Task: estimate the HSE06 result for TiPtZnIn (F-43m).
Answer: bulk modulus 145 GPa